{"compound": "Ru(OH)⁻ formation by electron attachment to gas-phase RuO(OH) with loss of a neutral oxygen atom", "method": "B2GP-PLYP-D3(BJ)//ωB97X-D3(BJ)", "remark": "not checked against measurements; a ground state's spin is unsure", "0 K thermochemical threshold energy [eV]": 4.55}
{"compound": "GaP", "system": "H interstitial defect neighboring Cd substituting for Ga, charge 0, C3v symmetry, atom: the defect's H, with 1 P and 1 Cd as neighbours", "method": "r2SCAN meta-GGA", "P–H–Cd bond angle [°]": 179}
{"compound": "In-Ga-Zn oxide (amorphous, 2:1:2 metal atomic ratio)", "system": "O atom (bonded to 1 In and 3 Zn; 3.27 Å from the defect) at an O vacancy (charge 0; the missing O was bonded to 1 In, 1 Ga and 2 Zn; nearest metals Zn at 1.6 Å, Ga at 1.8 Å, Zn at 1.8 Å, In at 2.9 Å and Zn at 3.4 Å)", "method": "r2SCAN meta-GGA", "remark": "not checked against measurements; a learned potential made the glass; with the core hole its sign may differ", "initial-state O 1s binding energy relative to the average for oxygen in the defect-free film [eV]": 0.13, "initial-state chemical shift of the O 1s XPS binding energy from the same atom's defect-free value [eV]": -0.04}
{"compound": "fluorine-on-oxygen substitutional defect in amorphous indium-gallium-zinc oxide (In:Ga:Zn molar ratio of 5:1:6)", "system": "O site originally coordinated by Ga (1.87 Å) and three Zn (2.02, 2.10 and 2.14 Å)", "method": "DD-PBE0", "remark": "a learned potential made the glass; not checked against measurements; one site in one model; may include the glass's own relaxation", "transition level (1+/1-) below E_c [eV]": -0.43}